Calculated properties

At the PET-OMat-S (machine-learned potential) level, the point defect Al_Si (site 1 of 2) in Ge3N8Si3 [C2] (1 in 6) shows an energy of substitution of 0.45 eV.
According to PBE, the point defect Nb_Ta in C3TaTiW [I4mm] (1 in 5) has an energy of substitution of 0.09 eV.
At the PBEsol level, the point defect Al_Ge (site 2 of 2) in alpha-germanium(IV) nitride (1 in 12) shows an energy of substitution of -0.78 eV.
At the SevenNet-l3i5 (machine-learned potential) level, the point defect P_O in tetragonal zirconium oxide (1 in 16) shows an energy of substitution of 6.69 eV.
At the PBEsol level, the point defect W_In in GaInO3 [R3c] (1 in 8) (remark: doubtful) shows an energy of substitution of 1.78 eV.
According to PBEsol, the point defect H_O in BaNb2O6Sr [I4/mmm] (1 in 18) has an energy of substitution of 5.35 eV.
According to PET-OMat-S (machine-learned potential), the point defect In_Zn (site 5 of 7) in S4Se2TeZn7 [R3m] (1 in 21) has an energy of substitution of 1.10 eV.
According to LDA, P substituting for Se (site 4 of 7) in Sn4SSe7 [Pm] (1 in 14) (remark: doubtful: it includes the strain energy of another functional's geometry) has an energy of substitution of 1.62 eV.
At the AM05 level, the point defect Sn_In (site 2 of 3) in Al2In3N5 [R3m] (1 in 12) (remark: doubtful: it includes the strain energy of another functional's geometry) shows an energy of substitution of 0.55 eV.
At the r2SCAN level, the point defect Ga_In in InN4ScZr2 [R3m] (1 in 4) shows an energy of substitution of -0.19 eV.
At the PET-MAD-S 1.6 (machine-learned potential) level, Pb substituting for Ga in D019 Ti3Ga [P63/mmc] (1 in 6) shows an energy of substitution of 1.24 eV.
According to PBEsol, In substituting for Si (site 4 of 5) in GeSi5N8 [Pm] (1 in 10) has an energy of substitution of 6.27 eV.
At the r2SCAN+rVV10 level, the point defect F_O in stishovite (silicon dioxide) (1 in 16) shows an energy of substitution of 5.24 eV.
According to PBEsol, the point defect Hf_Zr in zirconium trialuminide (ZrAl3) [C2/m] (1 in 8) has an energy of substitution of 0.39 eV.
According to MACE-MPA-0 (machine-learned potential), the point defect Al_Sn in SnTe4Zr [P-3m1] (1 in 4) (remark: doubtful: it includes the strain energy of another functional's geometry) has an energy of substitution of -0.59 eV.
According to r2SCAN+D3(BJ)-ATM, C substituting for N in wurtzite AlN [P63mc] (under +2.4% of biaxial strain in the (0001) plane, 1 in 24) has an energy of substitution of 4.73 eV.